compound & system & functional & remark & ⁶⁷Zn NMR quadrupolar coupling parameter C_Q [MHz] \\
\hline
a-InGaZnO₄ at a low density of 5.53 g/cm³ & Zn atom (bonded to 3 O; to 4 O without the defect; 3.08 Å from the defect) at interstitial H (charge +1; as a hydroxyl; nearest metals Ga at 2.5 Å, In at 2.7 Å, In at 2.7 Å, In at 2.8 Å and Zn at 3.1 Å) & HSE06 on r2SCAN geometries & such values missed their lab check; a learned potential made the glass & 50.2 \\